First-principles data

Within r2SCAN meta-GGA, CrRh3Zn2 [P4/mmm] (remark: metallic, and in good metals electrons carry most of the heat) is found to have a bulk over shear modulus of 2.49, a longitudinal sound speed of 5.49 km/s, a transverse sound speed of 2.80 km/s, a mean sound speed of 3.14 km/s, a Debye temperature of 394 K and a minimum lattice thermal conductivity of 1.1 W/(m K).
Within r2SCAN+rVV10, AgIrTe₄ [P2/m, #10] (remark: metallic, and in good metals electrons carry most of the heat) is found to have a bulk over shear modulus of 1.52, a longitudinal sound speed of 3.16 km/s, a transverse sound speed of 1.87 km/s, a mean sound speed of 2.07 km/s, a Debye temperature of 207 K and a minimum lattice thermal conductivity of 0.43 W/(m K).
SrCaInN [Cmcm, #63] was studied in r2SCAN meta-GGA (remark: metallic, and in good metals electrons carry most of the heat), where its bulk over shear modulus equals 1.49, its longitudinal sound speed equals 4.31 km/s, its transverse sound speed equals 2.56 km/s, its mean sound speed equals 2.84 km/s, its Debye temperature equals 291 K and its minimum lattice thermal conductivity equals 0.62 W/(m K).
SrFeF₄ [C2/c, #15] was studied in r2SCAN+U, where its bulk over shear modulus equals 2.55, its longitudinal sound speed equals 5.19 km/s, its transverse sound speed equals 2.63 km/s, its mean sound speed equals 2.95 km/s, its Debye temperature equals 361 K and its minimum lattice thermal conductivity equals 0.98 W/(m K).
Within r2SCAN meta-GGA, Ba₂Bi₂O₅ [P4/mmm, #123] (remark: metallic, and in good metals electrons carry most of the heat) is found to have a bulk over shear modulus of 2.54, a longitudinal sound speed of 4.07 km/s, a transverse sound speed of 2.07 km/s, a mean sound speed of 2.32 km/s, a Debye temperature of 263 K and a minimum lattice thermal conductivity of 0.66 W/(m K).
C₁₈H₁₀N₄O₄Zn [P-1, #2] was studied in r2SCAN+rVV10, where its bulk over shear modulus equals 3.40, its longitudinal sound speed equals 4.09 km/s, its transverse sound speed equals 1.88 km/s, its mean sound speed equals 2.12 km/s, its Debye temperature equals 294 K and its minimum lattice thermal conductivity equals 0.95 W/(m K).
Within r2SCAN meta-GGA, Ca3GaAlGe2 [Imm2] (remark: metallic, and in good metals electrons carry most of the heat) is found to have a bulk over shear modulus of 1.33, a longitudinal sound speed of 5.43 km/s, a transverse sound speed of 3.32 km/s, a mean sound speed of 3.67 km/s, a Debye temperature of 377 K and a minimum lattice thermal conductivity of 0.80 W/(m K).
Within r2SCAN+U, UV₃O₁₀ [P-1, #2] is found to have a bulk over shear modulus of 1.87, a longitudinal sound speed of 6.03 km/s, a transverse sound speed of 3.37 km/s, a mean sound speed of 3.75 km/s, a Debye temperature of 485 K and a minimum lattice thermal conductivity of 1.3 W/(m K).
Within r2SCAN meta-GGA, Zr₃TiZn₈ [R3m, #160] (remark: metallic, and in good metals electrons carry most of the heat) is found to have a bulk over shear modulus of 1.58, a longitudinal sound speed of 5.39 km/s, a transverse sound speed of 3.16 km/s, a mean sound speed of 3.50 km/s, a Debye temperature of 413 K and a minimum lattice thermal conductivity of 1.0 W/(m K).
Within r2SCAN meta-GGA, Zr2Ru5AlB2 [P4/mbm] (remark: metallic, and in good metals electrons carry most of the heat) is found to have a bulk over shear modulus of 1.92, a longitudinal sound speed of 6.67 km/s, a transverse sound speed of 3.70 km/s, a mean sound speed of 4.12 km/s, a Debye temperature of 517 K and a minimum lattice thermal conductivity of 1.4 W/(m K).
Within r2SCAN meta-GGA, double perovskite Sr₂NdTaO₆ is found to have a bulk over shear modulus of 2.04, a longitudinal sound speed of 5.89 km/s, a transverse sound speed of 3.21 km/s, a mean sound speed of 3.58 km/s, a Debye temperature of 434 K and a minimum lattice thermal conductivity of 1.1 W/(m K).
HfZrBiP [P6₃mc, #186] was studied in r2SCAN meta-GGA (remark: metallic, and in good metals electrons carry most of the heat), where its bulk over shear modulus equals 1.70, its longitudinal sound speed equals 4.61 km/s, its transverse sound speed equals 2.65 km/s, its mean sound speed equals 2.94 km/s, its Debye temperature equals 314 K and its minimum lattice thermal conductivity equals 0.71 W/(m K).
Within r2SCAN meta-GGA, CaYAl₄ [F-43m, #216] (remark: metallic, and in good metals electrons carry most of the heat) is found to have a bulk over shear modulus of 1.30, a longitudinal sound speed of 6.80 km/s, a transverse sound speed of 4.19 km/s, a mean sound speed of 4.62 km/s, a Debye temperature of 502 K and a minimum lattice thermal conductivity of 1.1 W/(m K).
FeCo2 [Cmcm] was studied in r2SCAN meta-GGA (remark: metallic, and in good metals electrons carry most of the heat), where its bulk over shear modulus equals 1.83, its longitudinal sound speed equals 6.36 km/s, its transverse sound speed equals 3.58 km/s, its mean sound speed equals 3.98 km/s, its Debye temperature equals 529 K and its minimum lattice thermal conductivity equals 1.5 W/(m K).
AlSnSbO₆ [P-31c, #163] was studied in r2SCAN meta-GGA, where its bulk over shear modulus equals 1.76, its longitudinal sound speed equals 7.73 km/s, its transverse sound speed equals 4.40 km/s, its mean sound speed equals 4.89 km/s, its Debye temperature equals 662 K and its minimum lattice thermal conductivity equals 1.9 W/(m K).
Within r2SCAN meta-GGA, FePd2Cu [I4/mmm] (remark: metallic, and in good metals electrons carry most of the heat) is found to have a bulk over shear modulus of 2.64, a longitudinal sound speed of 5.16 km/s, a transverse sound speed of 2.59 km/s, a mean sound speed of 2.90 km/s, a Debye temperature of 363 K and a minimum lattice thermal conductivity of 1.0 W/(m K).
Within r2SCAN+rVV10, SnSb₂Se₅ [P1, #1] is found to have a bulk over shear modulus of 2.18, a longitudinal sound speed of 2.06 km/s, a transverse sound speed of 1.10 km/s, a mean sound speed of 1.23 km/s, a Debye temperature of 114 K and a minimum lattice thermal conductivity of 0.23 W/(m K).
Sc₃PtSi₃ [Pnma, #62] was studied in r2SCAN meta-GGA (remark: metallic, and in good metals electrons carry most of the heat), where its bulk over shear modulus equals 1.56, its longitudinal sound speed equals 6.45 km/s, its transverse sound speed equals 3.79 km/s, its mean sound speed equals 4.20 km/s, its Debye temperature equals 484 K and its minimum lattice thermal conductivity equals 1.2 W/(m K).
wurtz-stannite Cu₂CdSnS₄ was studied in r2SCAN meta-GGA, where its bulk over shear modulus equals 2.79, its longitudinal sound speed equals 4.69 km/s, its transverse sound speed equals 2.31 km/s, its mean sound speed equals 2.60 km/s, its Debye temperature equals 279 K and its minimum lattice thermal conductivity equals 0.68 W/(m K).
NaNdO₂ [I4₁/amd, #141] was studied in r2SCAN meta-GGA, where its bulk over shear modulus equals 2.02, its longitudinal sound speed equals 5.37 km/s, its transverse sound speed equals 2.93 km/s, its mean sound speed equals 3.27 km/s, its Debye temperature equals 391 K and its minimum lattice thermal conductivity equals 1.0 W/(m K).
Within r2SCAN meta-GGA, Sc₃Mn₃Ge₂Si [P-62m, #189] (remark: metallic, and in good metals electrons carry most of the heat) is found to have a bulk over shear modulus of 1.35, a longitudinal sound speed of 6.05 km/s, a transverse sound speed of 3.70 km/s, a mean sound speed of 4.08 km/s, a Debye temperature of 474 K and a minimum lattice thermal conductivity of 1.1 W/(m K).
Within r2SCAN meta-GGA, Y₁₂Co₆Ga [Im-3, #204] (remark: metallic, and in good metals electrons carry most of the heat) is found to have a bulk over shear modulus of 1.67, a longitudinal sound speed of 4.15 km/s, a transverse sound speed of 2.39 km/s, a mean sound speed of 2.66 km/s, a Debye temperature of 275 K and a minimum lattice thermal conductivity of 0.60 W/(m K).
SrP2 [P21/c] was studied in r2SCAN meta-GGA, where its bulk over shear modulus equals 1.55, its longitudinal sound speed equals 4.81 km/s, its transverse sound speed equals 2.84 km/s, its mean sound speed equals 3.14 km/s, its Debye temperature equals 322 K and its minimum lattice thermal conductivity equals 0.69 W/(m K).
Within r2SCAN meta-GGA, Zr2NbZn [P4/mmm] (remark: metallic, and in good metals electrons carry most of the heat) is found to have a bulk over shear modulus of 3.50, a longitudinal sound speed of 4.57 km/s, a transverse sound speed of 2.08 km/s, a mean sound speed of 2.35 km/s, a Debye temperature of 260 K and a minimum lattice thermal conductivity of 0.67 W/(m K).
Within r2SCAN+rVV10, BaZnSnSb₂ [Cmc2₁, #36] (remark: metallic, and in good metals electrons carry most of the heat) is found to have a bulk over shear modulus of 1.72, a longitudinal sound speed of 3.29 km/s, a transverse sound speed of 1.89 km/s, a mean sound speed of 2.10 km/s, a Debye temperature of 198 K and a minimum lattice thermal conductivity of 0.40 W/(m K).
MgP₄O₆Cl₁₀ [P-1, #2] was studied in r2SCAN+rVV10, where its bulk over shear modulus equals 2.19, its longitudinal sound speed equals 2.80 km/s, its transverse sound speed equals 1.49 km/s, its mean sound speed equals 1.66 km/s, its Debye temperature equals 176 K and its minimum lattice thermal conductivity equals 0.41 W/(m K).
Within r2SCAN meta-GGA, VNi3Ir [Cm] (remark: metallic, and in good metals electrons carry most of the heat) is found to have a bulk over shear modulus of 2.32, a longitudinal sound speed of 5.73 km/s, a transverse sound speed of 3.00 km/s, a mean sound speed of 3.36 km/s, a Debye temperature of 440 K and a minimum lattice thermal conductivity of 1.3 W/(m K).
Within r2SCAN+U, LaCoTeO6 [P312] is found to have a bulk over shear modulus of 2.47, a longitudinal sound speed of 6.31 km/s, a transverse sound speed of 3.24 km/s, a mean sound speed of 3.63 km/s, a Debye temperature of 460 K and a minimum lattice thermal conductivity of 1.3 W/(m K).
Ti₃Ir₂Zn₂ [Cmmm, #65] was studied in r2SCAN meta-GGA (remark: metallic, and in good metals electrons carry most of the heat), where its bulk over shear modulus equals 3.38, its longitudinal sound speed equals 4.75 km/s, its transverse sound speed equals 2.19 km/s, its mean sound speed equals 2.46 km/s, its Debye temperature equals 298 K and its minimum lattice thermal conductivity equals 0.84 W/(m K).
Within r2SCAN meta-GGA, Cu₂FeInSe₄ [I-42m, #121] is found to have a bulk over shear modulus of 2.99, a longitudinal sound speed of 4.15 km/s, a transverse sound speed of 2.00 km/s, a mean sound speed of 2.24 km/s, a Debye temperature of 235 K and a minimum lattice thermal conductivity of 0.56 W/(m K).
Within r2SCAN meta-GGA, Sc3MgAg [Cmcm] (remark: metallic, and in good metals electrons carry most of the heat) is found to have a bulk over shear modulus of 2.04, a longitudinal sound speed of 5.10 km/s, a transverse sound speed of 2.78 km/s, a mean sound speed of 3.10 km/s, a Debye temperature of 329 K and a minimum lattice thermal conductivity of 0.75 W/(m K).
Within r2SCAN meta-GGA, Au₃In₂Sn₂ [C2/m, #12] (remark: metallic, and in good metals electrons carry most of the heat) is found to have a bulk over shear modulus of 4.13, a longitudinal sound speed of 2.82 km/s, a transverse sound speed of 1.21 km/s, a mean sound speed of 1.37 km/s, a Debye temperature of 141 K and a minimum lattice thermal conductivity of 0.35 W/(m K).